Within HSE06 hybrid DFT, I₆PbPt [C2/c] is found to have a computed band gap of 1.09 eV.
B₂IrRh [P6̄m2] was studied in r2SCAN meta-GGA, where its density equals 12.78 g/cm³, its energy above competing phases equals 6 meV/atom, its cohesive energy equals 6.58 eV/atom and its states at Fermi level equals 0.13 per eV per atom.
NaY(IO3)4 [Cc] was studied in r2SCAN+rVV10 (remark: without LO-TO splitting), where its highest zone-center phonon frequency equals 844 cm⁻¹.
SnTe₄ThTl₂ [C2/m] was studied in r2SCAN meta-GGA, where its electronic permittivity by r2SCAN equals 12.03.
Cl₂RbTl [P4/mmm] was studied in r2SCAN+rVV10, where its net magnetic moment equals 0.00 μB per atom.
NbO(PO4) [P4/n] was studied in r2SCAN, of the electrons alone, at long wavelengths, where its refractive index equals 1.953 and its birefringence equals 0.030.
Within r2SCAN meta-GGA, S₄TaTl₃ [I4̄3m] is found to have a hole mass in the heaviest direction of 1.19 mₑ, a holes' distance to the next band at their edge of 0.37 eV, an electrons' least distance to the next band, among the states near their edge of 0.00 eV and a holes' least distance to the next band, among the states near their edge of 0.14 eV.
ClI₂Rb [R3m] was studied in r2SCAN+rVV10, where its net magnetic moment equals 0.00 μB per atom.
Within Boltzmann equation in PET-MAD, on a structure that the potential relaxed and DFT didn't, wurtz-stannite CdGeLi₂O₄ (temperature: 300) is found to have a share of the lattice thermal conductivity that is tunnelling between modes at 300 K by the Boltzmann equation in a learned potential of 4 %, a share of the heat-carrying phonons' scattering that is by four-phonon collisions at 300 K by the Boltzmann equation in a learned potential of 6 % and a free path beyond which half of the heat is carried at 300 K by the Boltzmann equation in a learned potential of 58.2 nm.
Within HSE06 hybrid DFT, K₂MgSe₄Sn [I4̄2m] is found to have a computed band gap of 2.94 eV.
B₃Dy₃K₂O₁₀ [Cm] was studied in r2SCAN meta-GGA (remark: 4f levels left out), where its computed band gap equals 4.02 eV.
Mg₇Sc [R3̄m] was studied in r2SCAN meta-GGA, where its volume equals 22.6 Å³ per atom.
Within DFT (PBEsol), CTi₇ [R3m] is found to have a volume of 15.4 Å³ per atom.
Al₂PdPt [Fm3̄m] was studied in r2SCAN meta-GGA, where its net magnetic moment equals 0.00 μB per atom.
Within DFT (PBEsol), LuMnFe2Be2 [Cmmm] is found to have a phonon-limited resistivity at 300 K along the best direction of 22.93 μΩ cm, a mean spin polarisation of a current that phonons alone scatter of 24 %, a size of the mean spin polarisation of a current that phonons alone scatter of 24 % and a largest spin polarisation along any direction of a current that phonons alone scatter of 75 %.
SbTbTeZn [P3m1] was studied in r2SCAN meta-GGA, where its formation energy equals -0.95 eV per atom.